Simulation summary

r2SCAN+D4 run on HgCdSTe [R3m, rhombohedral], substitutional As on the S site, site fraction 1/7 (remark: doubtful: it includes the strain energy of another functional's geometry) finished: substitution energy = 1.3 eV
r2SCAN+SOC run on BaLaZn2Si2 [P-3m1], (11-20) surface, 4.2 Å film finished: workfunction = 2.6 eV
r2SCAN+SOC run on Hf3Ti2C2N3 [Imm2, orthorhombic], neutral Hf vacancy (site 3 of 3), cell size N_atoms = 50 finished: DOS within ~0.4 eV of EF = 0.230 states/eV per atom
DFT (r2SCAN) run on LaCu2BiO2Se2 [P4mm, tetragonal], substitutional As on the Se site (site 2 of 2), site fraction 1/8 finished: computed energy separation between the highest filled and lowest empty states = 0.000 eV, computed largest energy gap near the Fermi level = 0.229 eV
SOGGA run on Ba2SiGe3 [Imm2, orthorhombic] finished: atomic volume = 26 Å³ per atom
DFT (r2SCAN) run on RhCo3Al4 [P4/mmm, tetragonal], neutral Co vacancy (site 1 of 2), cell size N_atoms = 32 (remark: doubtful: the cells may be in different spin or electronic states, so their differences needn't come from the stated change) finished: DOS within ~0.4 eV of EF = 0.317 states/eV per atom, total spin magnetic moment of the cell = 3.175 Bohr magnetons
MACE-MPA-0 (machine-learned potential) run on HfPtGe [Pnma, orthorhombic] finished: atomic volume = 17 Å³ per atom
DFT (PBEsol) run on ZrTiAs2 [R3m] finished: wavenumber of the lowest-lying optical phonon at the Brillouin zone centre (negative if imaginary) = 171.0 cm-1
hybrid DFT (HSE06) run on Ba7Ca [Fm-3m, cubic], neutral Ba vacancy (next to 10 Ba and 2 Ca), cell size N_atoms = 32 finished: DOS within ~0.4 eV of EF = 1.412 states/eV per atom
vdW-DF3-opt1 run on LiNbOsSn(110) surface [F-43m, cubic], 6.7 Å slab (remark: doubtful: it includes the strain energy of another functional's geometry) finished: specific surface energy = 2.1 J/m^2
EV93 run on BaAg2VS4 [I222, orthorhombic] finished: magnetic moment per atom = 0.1 μB per atom
PET-MAD-S 1.6 (machine-learned potential) run on Cu5Si [P-62m, hexagonal], neutral Si vacancy, 36-site supercell, μ_Si at the Si-rich limit finished: energy of formation = 1.8 eV
hybrid DFT (HSE06) run on BaPd2GaSb(100) surface [P4/nmm, tetragonal], 9.3 Å slab finished: workfunction = 3.5 eV
GAM run on CoNi3Ge2Si2 [Amm2], neutral Si vacancy (10-fold site), 32-atom cell, from the pure elements (remark: doubtful: it includes the strain energy of another functional's geometry) finished: energy of formation = 3.6 eV
HISS run on Hf4GaGeC2(11-20) surface [P-6m2, hexagonal], 6.5 Å slab finished: DOS within ~0.2 eV of EF = 0.454 states/eV per atom
DFT (PBEsol) run on Y2Au2Sn [P42/mnm, tetragonal] finished: atomic volume = 23 Å³ per atom
hybrid DFT (HSE06) run on La5Ru2Zn [Fmmm, orthorhombic], neutral Zn vacancy, cell size N_atoms = 32 finished: DOS within ~0.4 eV of EF = 0.777 states/eV per atom
DFT (r2SCAN) run on CdI2-type PdTe2, substitutional Ir on the Pd site, x_Ir = 11.1% finished: DOS within ~0.4 eV of EF = 0.442 states/eV per atom
r2SCAN+D3(BJ) run on Ti2SiAsTe2 [P-4m2], sheet, 3 layers finished: average nearest-neighbor distance = 2.680 Å, thickness between the outermost atoms = 25.96 Å, average layer spacing d_avg = 9.693 Å
TM run on Mg2La2BiSbO [Cmcm, orthorhombic] finished: DOS within ~0.4 eV of EF = 0.455 states/eV per atom
DFT (PBEsol) run on FeNi6(11-20) surface [R-3, rhombohedral], 9.8 Å slab finished: specific surface energy = 2.8 J/m^2
r2SCAN+SOC run on TaNbP2 [C2, monoclinic] (remark: doubtful: it includes the strain energy of another functional's geometry) finished: ΔHf = -1.1 eV per atom
DFT (PBEsol) run on TiVRuSn(110) surface [F-43m, cubic], 11.1 Å slab finished: workfunction = 4.4 eV
PET-OMat-S (machine-learned potential) run on Sr2Au [I4/mcm, tetragonal], substitutional Li on the Au site, site fraction 1/8 finished: substitution energy = 1.7 eV